Simulation summary

r2SCAN predicts that substitutional Zr on the W site in amorphous WSi2 (average over sites) (remark: not checked against measurements; a learned potential made the glass) has an E_sub with μ_Zr and μ_W set to the bulk elements of -0.43 eV. HISS + one-dimensional multiphonon theory with HSE06 coupling predicts that Y on Hf's site next to a vacancy of O in monoclinic HfO2 in P21/c (on the O site with 3 Hf neighbours at a mean 2.08 Å, net spin 1 μB at charge 0 and 0 μB at charge -1) (remark: other routes probably dominate; depends on where the coupling is taken; such values missed their lab check badly, and real capture can be far faster) has an electron-capture cross section of the 0 charge state at 300 K, direct multiphonon process of 9e-17 cm². harmonic transition-state theory on r2SCAN+rVV10//rev-vdW-DF2 predicts that SiCl4* → SiCl3* + Cl* on Si-terminated tetragonal WSi2(112) with 14.5 preadsorbed Si atoms/nm² (cell cross-section 1.24 nm^2) (remark: the same calculation in rev-vdW-DF2 missed its lab check on clean surfaces' barriers; the surface itself rearranges; the search may have missed a lower arrangement of the layer; the saddle is mainly another motion than the bond's breaking) has a log10 of the reverse rate constant in s⁻¹ at 300 °C, per site at unit coverages of -6.9. rev-vdW-DF2 gives Co/Si-terminated CoSi(100) with one Si atom in the outermost plane replaced by Rh (remark: this method missed its lab check on pure metals) an energy of the impurity at this site relative to the same kind of site 4.4 Å deep (negative means more stable here) of -0.43 eV. r2SCAN gives an In atom (bonded to 6 O; 3.38 Å from the defect) at interstitial H (charge -1; as a hydroxyl; nearest metals In at 2.6 Å, Zn at 2.8 Å, In at 2.8 Å, In at 2.9 Å and In at 3.0 Å) in amorphous In-Ga-Zn oxide (In:Ga:Zn = 3:1:1) (remark: not checked against measurements; a learned potential made the glass; it may ionize in a larger cell; metals trap two of the electrons, and in HSE06 such forms are almost never as stable as charge +1; includes a lasting rearrangement of the glass; without the cell's charged background, about 0.2 eV higher per unit of positive charge; with the core hole its sign may differ) an initial-state In 1s core-level shift (CLS) from the mean In binding energy in the defect-free film of -0.05 eV and an initial-state indium 1s core-electron binding energy minus that of the same atom without the defect of -0.17 eV. PBE0-D3(BJ)/SMD//B3LYP-D4 gives the aqueous cleavage of the Zn-O bond of Zn(OH)(H2O)2-OZn(OH)(H2O)2 (a cluster model of an oxide of In, Ga, Zn or Sn, such as IGZO or ITO) by HF with H3O⁺ (via initial addition of the incoming ligand to the metal, 1 M etchant as a preformed complex, 3 added explicit waters) (remark: this method missed its lab check; the metal has fewer neighbors than in many solids, so may react far more easily than its film; the metal may hold too few waters; ωB97M-V's barriers on metals are below measured ones; forms with a further bridge, which can be much lower, were left out) an effective activation Gibbs energy at 25 °C (maximum rise above the lowest preceding minimum, reactants included) of 37.4 kJ mol⁻¹ and a log10 of the Eyring rate constant per bond (s⁻¹) at 25 °C and 1 M preassociated etchant of 6.2. r2SCAN predicts that an O vacancy near the interface of HfO2/SiO2 on Si(001) (1.7 Å into the amorphous SiO2 from interface 3, the second interface of SiO2 with HfO2, at a site bonded to 2 Si) (remark: one site in one model; one charge is only metastable; not converged with the cell's size; the same calculation in HSE06 missed its lab check) has an E(+2/0) − EV, with EV of Si of -0.31 eV. binary-encounter-Bethe (BEB) theory on G0W0 levels//ωB97X-D3(BJ) predicts that gaseous Pt(OH)(Me-amd) (name: (N,N'-dimethylacetamidinato)(hydroxo)platinum) (remark: not checked against measurements) has an electron collisional ionisation rate coefficient in a Maxwellian plasma with kT_e = 2 eV of 1.3e-15 m³/s, an electron collisional ionisation rate coefficient in a Maxwellian plasma with kT_e = 3 eV of 8e-15 m³/s, an electron collisional ionisation rate coefficient in a Maxwellian plasma with kT_e = 5 eV of 4.2e-14 m³/s and an electron collisional ionisation rate coefficient in a Maxwellian plasma with kT_e = 10 eV of 1.9e-13 m³/s. PBEsol gives the tetragonal (P42/nmc) phase of Hf0.5Zr0.5O2 doped with Ho on 18.8% of cation sites, with 4.69% of the O sites vacant for charge compensation (σ = 0, single SQS configuration, Hf13Zr13Ho6O61) (remark: not checked against measurements; the tetragonal cell is distorted, and is tetragonal only on average; nearer to cubic than to tetragonal) a smallest pseudocubic lattice constant of 5.116 Å, a second-longest pseudocubic lattice parameter of 5.126 Å and a length of the longest pseudocubic cell edge of 5.126 Å. r2SCAN+rVV10 gives the ligand transfer F* + HfCl4 → Cl* + HfFCl3, which hands Cl to a top Zn atom (originally bonded to 4 F and 1 O) on fluorinated wurtzite ZnO(10-10) with 11.9 F/nm² (1.34 nm^2 surface supercell) (remark: not checked against measurements; the surface is metastable, as it has a lower form) an energy of the most stable bound state found, relative to the separated reactants of -2.67 eV and a reaction energy from the most stable bound state found to the separated products of 1.93 eV. PBEsol (partly with r2SCAN force constants) + T-matrix predicts that a Mo substitutional on Si in 4H-SiC (+2 charged defect on a quasi-cubic Si site of the 4H lattice) (remark: not checked against measurements; the defect's scattering is probably a little low; a charged defect's resonance can depend on the cell's size; from a small supercell, whose images affect the defect strongly) has a lowest resonant phonon-scattering frequency, sharp or broad, from the scattering phase shifts of 4.5 THz. RPBE predicts that Cl diffusion along the (10-11)[1-210] symmetric tilt grain boundary in hcp Ru (remark: the same calculation in r2SCAN missed its lab check) has an energy penalty for substitutional occupancy by Cl relative to its most stable state there of 0.00 eV, an energy of the Cl_Ru–v_Ru pair above the most favourable Cl configuration there of 0.63 eV and an energy difference between the Cl interstitial or interstitialcy and the most stable state of Cl there of 1.61 eV. harmonic transition-state theory on r2SCAN+rVV10//rev-vdW-DF2 gives CH3CH2I* → CH3CHI* + H* on Rh(111) with 2.5 Me-amd per nm² (1.57 nm² cell, Me-amd: N,N'-dimethylacetamidinate) (remark: the same calculation in rev-vdW-DF2 missed its lab check on clean surfaces' barriers; the barrier may be too high, as the path starts above the reactants' lowest state; any barrier to entering the layer is left out; the slab's lower magnetic state isn't used) a base-10 logarithm of the reaction probability per incident gas molecule at 300 °C, if not blocked by the layer of -1.7. LDA gives Pca2₁ HfO2 with Sc on 3.12% and V on 3.12% of the cation sites (σ = 0, single SQS configuration, Hf30ScVO64) a one third of the trace of the static dielectric tensor at fixed strain of 25.1, a low-frequency dielectric constant along [100], the long axis, at constant strain of 23.1, a clamped static relative permittivity along b of 26.9 and a static dielectric constant parallel to the polarization axis c at constant strain of 25.5. HSE06 (relaxed in HSE06) gives F on O's site in amorphous Ga-Zn oxide (Ga:Zn = 2:1) (at an O site originally bonded to Ga at 1.82 Å, Ga at 1.95 Å, Zn at 1.98 Å, Fermi level at the conduction band minimum, against ½F2 and ½O2) (remark: a learned potential made the glass; not checked against measurements; one site in one model; includes a lasting rearrangement of the glass) an energy required to form the defect in charge state -1 of 0.14 eV. harmonic transition-state theory on optB88-vdW//rev-vdW-DF2 gives the reaction Ir(C2H4)2(acac)* → Ir(CH3C(O)CC(CH3)O)(C2H4)2* + H* on Ir(211) precovered with 6.6 CH3 per nm² (1.82 nm² cell, acac: acetylacetonate) (remark: the same calculation in rev-vdW-DF2 missed its lab check on clean surfaces' barriers; the barrier may be far too high, as the path may not begin at the reactant's lowest pose; DFT didn't follow the whole path; may be too fast, as any rise to the separated fragments isn't counted) a log10(kf/s⁻¹) at 200 °C of -5.0, a log10(kf/s⁻¹) at 300 °C of -2.0, a log10(kf/s⁻¹) at 400 °C of 0.1 and a base-10 logarithm of the reaction probability per incident gas molecule at 300 °C, if not blocked by the layer of -12.0. HSE06 on r2SCAN geometries gives the nearest metal to an H on metal at an O vacancy holding one H (charge -1; with two electrons trapped on metals) in a-Ga-Zn-O (cation ratio Ga:Zn = 1:1) (remark: such values missed their lab check; a learned potential made the glass; some sites may ionize in a larger cell; some sites include a lasting rearrangement of the glass) a mean absolute ⁷¹Ga quadrupolar coupling constant C_Q over 11 sites where that atom is Ga of 18.5 MHz, a lowest absolute value of e²qQ/h (C_Q) for ⁷¹Ga among 11 such sites occupied by gallium of 9.2 MHz, an absolute ⁷¹Ga C_Q (highest of 11 sites where that metal is Ga) of 31.1 MHz and a 1σ site-to-site scatter of the unsigned ⁷¹Ga quadrupole coupling C_Q (e²qQ/h) for 11 sites where the atom in question is Ga of 5.8 MHz. rev-vdW-DF2 predicts that breakdown of SiF(CH3)2 already adsorbed on platinum (111) into SiFCH3* and CH3* (remark: this method missed its lab check) has an activation barrier relative to the adsorbed reactant of 0.42 eV. RPBE//rev-vdW-DF2 gives AlH(CH3)2* ⟶ AlH(CH3)* + CH3* on Al-terminated θ-CuAl2(001) with an hfac areal density of 2.2 per nm² (1.83 nm² cell, hfac: hexafluoroacetylacetonate) (remark: the layer rearranges into a lower form than its reference; the surface itself rearranges; counts from the reactant's rearranged layer; the search may have missed a lower arrangement of the layer) a reverse activation barrier from the separately adsorbed products of 0.88 eV. transition-state theory on RPBE//r2SCAN+rVV10 predicts that the reaction O-AlEt2* + N2H4 → O-AlEt(NHNH2)* + C2H6 (co-reactant's ligand exchange; following O-H* + AlEt3 → O-AlEt2* + C2H6; the grafted Al is bonded to one O and one OH of the surface) on (101) surface of α-cristobalite SiO2 with 4.9 Q³ silanols per nm² (slab area 1.63 nm² per cell) (remark: r2SCAN+rVV10 missed its lab check on barriers) has a log_10 k(100 °C) for barrier crossing by the adsorbed reactant (k in s⁻¹) of 1.2, a log_10 k(200 °C) for barrier crossing by the adsorbed reactant (k in s⁻¹) of 3.6, a log_10 k(300 °C) for barrier crossing by the adsorbed reactant (k in s⁻¹) of 5.1 and a log_10 k(400 °C) for barrier crossing by the adsorbed reactant (k in s⁻¹) of 6.2. RPBE//rev-vdW-DF2 predicts that the elementary step Al(CH3)2Cl* → Al(CH3)2* + Cl* on Al3Ti(110) (Al termination) with CH3CH(CH3)O pre-adsorbed at 3.6 per nm² (cell cross-section 1.4 nm^2) (remark: the saddle has no imaginary mode on a rigid slab; the layer rearranges into a higher form than its reference, and a lower one may exist; any barrier to entering the layer is left out) has a transition-state energy relative to the gas-phase reactant of 1.37 eV. PBE0-D3(BJ) on r2SCAN+rVV10 geometries gives the reaction Y-O + NH3 → Y-NH2 + H-O of one molecule with one Y-O bond in Y2Si2O7 glass (single 2.39 Å bond chosen for low ETS, 8 O around the attacked Y, 1 Si and 2 Y around the leaving O, whose other bonds make 92° and 112° with this one) (remark: not checked against measurements; a learned potential made the glass; other bonds change too; the search is unsure in glasses with a metal) a pre-reaction complex (PRC) formation energy from the free gas molecule and the empty glass host of -0.38 eV. r2SCAN-D4/SMD//B3LYP-D4 predicts that aqueous-phase scission of the silicon–nitrogen bond in SiF3-N(CH3)SiH3 (a molecular model for SiCN) by the HF2⁻ ion (3 additional explicit water molecules, 1 M etchant, associative pathway, not the lowest path found) (remark: this method missed its lab check; ωB97M-V's Si-N barriers are far below those from measured etch rates) has an effective activation Gibbs energy at 25 °C (maximum rise above the lowest preceding minimum, reactants included) of 38.7 kJ mol⁻¹. rev-vdW-DF2 predicts that AlH(N(CH3)3) adsorbed on Al-terminated NiAl(100) (remark: this method missed its lab check) has a formation energy (reference phases: Al(s), CH4(g), NH3(g), H2(g)) of 0.74 eV.